First-principles data

DFT (LDA) predicts that Hf2Pd3Ag intermetallic (P4mm) has a density of electronic states g(E) within roughly 0.2 eV on either side of the Fermi level of 0.342 states/eV per atom.
DFT (LDA) predicts that HfZrMoZn intermetallic (P4mm) has a density of electronic states g(E) within roughly 0.2 eV on either side of the Fermi level of 0.854 states/eV per atom and a Fermi-surface average of vF of 3.813 10⁵ m/s.
HISS predicts that the titanium gallium silicide TiGaSi (Cmcm) (pressurized to 3 GPa) has a density of electronic states g(E) within roughly 0.2 eV on either side of the Fermi level of 0.296 states/eV per atom.
r2SCAN-L predicts that Pt3TeS3Se2 (Cm) has a density of electronic states g(E) within roughly 0.2 eV on either side of the Fermi level of 0.125 states/eV per atom.
MS-B86bl gives B1 indium mononitride (-3% axial strain in the [110] direction) a density of electronic states g(E) within roughly 0.2 eV on either side of the Fermi level of 0.016 states/eV per atom, a strain-induced change in total energy of 12.28 meV/atom and a σ (uniaxial, tension positive) of -9.033 GPa.
vdW-DF-cx predicts that B3AlAsSb3 (R3m) (keeping the B3AlPSb3 lattice) has a density of electronic states g(E) within roughly 0.2 eV on either side of the Fermi level of 0.176 states/eV per atom.
optPBE-vdW gives the zirconium titanium niobium germanide ZrTi2NbGe2 (P4mm) a density of electronic states g(E) within roughly 0.2 eV on either side of the Fermi level of 0.815 states/eV per atom.
r2SCAN+SOC predicts that Ta2VB4 (Immm) has a density of electronic states g(E) within roughly 0.2 eV on either side of the Fermi level of 0.339 states/eV per atom.
PBEsol+U predicts that Ra2ErMoO6 (Fm-3m) has a density of electronic states g(E) within roughly 0.2 eV on either side of the Fermi level of 0.371 states/eV per atom, a spin polarization ratio near the Fermi energy of -9.62 % and a highest spin magnetic moment among all atomic sites of 2.942 μB.
DFT (LDA) predicts that Ba2Au intermetallic (Amm2) has a density of electronic states g(E) within roughly 0.2 eV on either side of the Fermi level of 0.925 states/eV per atom, a Fermi-surface average of vF of 3.207 10⁵ m/s, an intraband plasma frequency ωp (isotropic average) of 2.950 eV and a direction-averaged ρλ of 23.98 10⁻¹⁶ Ω m².
WC predicts that MoPAs (Cmc21) has a density of electronic states g(E) within roughly 0.2 eV on either side of the Fermi level of 0.180 states/eV per atom.
DFT (LDA) predicts that the lithium thallium molybdenum fluoride LiTlMoF6 (P312) has a density of electronic states g(E) within roughly 0.2 eV on either side of the Fermi level of 0.834 states/eV per atom, a spin polarization ratio near the Fermi energy of 100 % and a highest spin magnetic moment among all atomic sites of 1.570 μB.
DFT (LDA) gives the magnesium scandium oxide Mg2Sc6O (Fm-3m) a density of electronic states g(E) within roughly 0.2 eV on either side of the Fermi level of 1.058 states/eV per atom.
TM gives ZrPd2Cd intermetallic (Fm-3m) a density of electronic states g(E) within roughly 0.2 eV on either side of the Fermi level of 0.653 states/eV per atom and a Fermi-surface average of vF of 4.866 10⁵ m/s.
LAK gives TiCuAg (I4mm) a density of electronic states g(E) within roughly 0.2 eV on either side of the Fermi level of 0.367 states/eV per atom, a Fermi-surface average of vF of 4.142 10⁵ m/s, a spin polarization ratio near the Fermi energy of 34.64 % and a highest spin magnetic moment among all atomic sites of 0.490 μB.
WC predicts that the lanthanum nickel indium silicide LaNiIn2Si (Imm2) has a density of electronic states g(E) within roughly 0.2 eV on either side of the Fermi level of 0.294 states/eV per atom.
DFT-PBEsol predicts that V5Pd intermetallic (Cmmm) (pressurized to 1.5 GPa) has a density of electronic states g(E) within roughly 0.2 eV on either side of the Fermi level of 0.890 states/eV per atom.
DFT (r2SCAN) gives the magnesium lutetium nitride MgLu2N (P63/mmc) a density of electronic states g(E) within roughly 0.2 eV on either side of the Fermi level of 0.895 states/eV per atom.
HSE12s gives MoB3 (molybdenum triboride) (R-3m) a density of electronic states g(E) within roughly 0.2 eV on either side of the Fermi level of 0.098 states/eV per atom.
BEEF-vdW gives CuAsS (Pmn21) (on the lattice of NiAsS) a density of electronic states g(E) within roughly 0.2 eV on either side of the Fermi level of 0.366 states/eV per atom.
HSE12s predicts that NbW intermetallic (P4/nmm) has a density of electronic states g(E) within roughly 0.2 eV on either side of the Fermi level of 0.537 states/eV per atom and a Fermi-surface average of vF of 8.260 10⁵ m/s.
DFT (r2SCAN) predicts that MgTiZnGa (Pmmm) has a density of electronic states g(E) within roughly 0.2 eV on either side of the Fermi level of 0.424 states/eV per atom, a Fermi-surface average of vF of 4.629 10⁵ m/s, an intraband plasma frequency ωp (isotropic average) of 4.256 eV and a direction-averaged ρλ of 15.18 10⁻¹⁶ Ω m².
DFT (LDA) gives PdCu2Ga intermetallic (P4/mmm) a density of electronic states g(E) within roughly 0.2 eV on either side of the Fermi level of 0.418 states/eV per atom and a Fermi-surface average of vF of 6.531 10⁵ m/s.
DFT (r2SCAN) gives Nb3Mo3SnGe (R3) a density of electronic states g(E) within roughly 0.2 eV on either side of the Fermi level of 0.381 states/eV per atom.
DFT-PBEsol predicts that LaZn4Ag2 intermetallic (I4/mmm) has a density of electronic states g(E) within roughly 0.2 eV on either side of the Fermi level of 0.284 states/eV per atom, a modulus of rigidity (Hill average) of 32.30 GPa, a VRH Young's modulus of 86.62 GPa, a C11 of 158.9 GPa, a C12 of 58.94 GPa and a C13 of 49.83 GPa.
DFT (r2SCAN) predicts that CaPdAl6 intermetallic (P4/mmm) (-2.4% biaxial strain in (001), no Poisson relaxation) has a density of electronic states g(E) within roughly 0.2 eV on either side of the Fermi level of 0.268 states/eV per atom, a strain-induced change in total energy of 11.97 meV/atom and a ⟨σ∥⟩ (tension positive) of -4.496 GPa.
DFT (LDA) gives CaHf2Ir2 intermetallic (I4/mmm) (keeping the CaNb2Ir2 lattice) a density of electronic states g(E) within roughly 0.2 eV on either side of the Fermi level of 0.677 states/eV per atom.
DFT (LDA) predicts that Fe5SiAs (P4/mmm) ((001)-plane biaxial strain: -1%) has a density of electronic states g(E) within roughly 0.2 eV on either side of the Fermi level of 1.364 states/eV per atom, a spin polarization ratio near the Fermi energy of -47.38 % and a highest spin magnetic moment among all atomic sites of 2.081 μB.
DFT (LDA) predicts that TiSi2S6 (P-31m) has a density of electronic states g(E) within roughly 0.2 eV on either side of the Fermi level of 0.144 states/eV per atom.
PBEsol+SOC predicts that ThSi2-type BaGe2 (I41/amd) has a density of electronic states g(E) within roughly 0.2 eV on either side of the Fermi level of 0.362 states/eV per atom.
DFT-PBEsol gives LaCuGa (C2/m) a density of electronic states g(E) within roughly 0.2 eV on either side of the Fermi level of 0.790 states/eV per atom, a modulus of rigidity (Hill average) of 23.43 GPa, a VRH Young's modulus of 62.79 GPa, an intraband plasma frequency ωp (isotropic average) of 3.376 eV, a direction-averaged ρλ of 16.29 10⁻¹⁶ Ω m² and a νH of 0.340.
hybrid DFT (HSE06) gives the ytterbium nickel silicide YbNi2Si2 (I4/mmm) ((100)-plane biaxial strain: +0.75%) a density of electronic states g(E) within roughly 0.2 eV on either side of the Fermi level of 0.485 states/eV per atom, a strain-induced change in total energy of 0.946 meV/atom and a ⟨σ∥⟩ (tension positive) of 1.486 GPa.